(1-10) Ag2AsPSe4 surface (P1, triclinic), outermost layer Ag, subsurface Se
functional: r2SCAN+rVV10
avg. surface energy γs: 0.48 J/m2
surface LUMO depth below the bulk conduction band minimum: 0.29 eV
average isotropic surface stress (positive = tensile): 0.5 N/m

(110) Sr8Rh5 surface (Pm-3m, cubic), outermost layer Sr3Rh2 (out of Sr4Rh2), subsurface Sr4Rh3 and, on the other side, outermost layer Sr (out of Sr4Rh2), subsurface Sr4Rh3
functional: DFT-r2SCAN
avg. surface energy γs: 0.61 J/m2
average isotropic surface stress (positive = tensile): 0.5 N/m

(001) Fe2CuGe2 surface (Pmma, orthorhombic), outermost layer Ge, subsurface Fe and, on the other side, outermost layer Ge, subsurface 2 Fe
functional: DFT-r2SCAN
avg. surface energy γs: 1.55 J/m2
average isotropic surface stress (positive = tensile): 0.5 N/m

β-tungsten oxide (W10O29), (100)-oriented surface, outermost layer WO2, subsurface O and WO and, on the other side, outermost layer O, subsurface O and O
functional: DFT-r2SCAN
avg. surface energy γs: 1.28 J/m2
average isotropic surface stress (positive = tensile): 0.9 N/m

(100) W2Rh3Zn surface (P4/mmm, tetragonal), outermost layer W2Zn, subsurface 3 Rh and, on the other side, outermost layer 3 Rh, subsurface W2Zn
functional: DFT-r2SCAN
avg. surface energy γs: 2.81 J/m2
average isotropic surface stress (positive = tensile): 2.3 N/m

(100) Cu2InAlSeS3 surface (P1, triclinic), outermost layer Cu, subsurface S and Cu and, on the other side, outermost layer S, subsurface In
functional: DFT-r2SCAN
avg. surface energy γs: 0.50 J/m2
average isotropic surface stress (positive = tensile): -0.2 N/m

(101) SrMg4Pd surface (Pmma, orthorhombic), outermost layer Mg, subsurface Sr and, on the other side, outermost layer Sr, subsurface Mg
functional: DFT-r2SCAN
avg. surface energy γs: 0.73 J/m2
average isotropic surface stress (positive = tensile): 0.5 N/m

(011) Y3Mg2Au3In surface (Amm2, orthorhombic), outermost layer Y, subsurface Y and Au and, on the other side, outermost layer Au, subsurface Mg
functional: DFT-r2SCAN
avg. surface energy γs: 1.21 J/m2
average isotropic surface stress (positive = tensile): 0.6 N/m

(110) CaNi4Sn2 surface (I4/mcm, tetragonal), outermost layer 2 Ca, subsurface Sn and, on the other side, outermost layer Sn, subsurface 2 Ni
functional: DFT-r2SCAN
avg. surface energy γs: 1.39 J/m2
average isotropic surface stress (positive = tensile): 0.4 N/m

(101) MnAu2 surface (I4/mmm, tetragonal), outermost layer a half layer of Au, subsurface Au and, on the other side, outermost layer a half layer of Au, subsurface Mn
functional: DFT-r2SCAN
avg. surface energy γs: 1.40 J/m2
average isotropic surface stress (positive = tensile): 0.9 N/m

(111) A15 Nb3Te surface, outermost layer 3 Nb, subsurface Te and, on the other side, outermost layer Te, subsurface 3 Nb
functional: DFT-r2SCAN
avg. surface energy γs: 1.87 J/m2
average isotropic surface stress (positive = tensile): 1.8 N/m

(101) SrZn11 surface (I41/amd, tetragonal), outermost layer Sr, subsurface 2 Zn and, on the other side, outermost layer 2 Zn, subsurface 2 Zn and 3 Zn
functional: DFT-r2SCAN
avg. surface energy γs: 1.15 J/m2
average isotropic surface stress (positive = tensile): 0.8 N/m